Simulation summary

| Crystal | Space group | Method | Remark | Highest optical phonon frequency at Γ [cm^-1] |
|---|---|---|---|---|
| GaAlAsBi | Pmc21, #26 | GGA-PBEsol | without LO-TO splitting | 343 |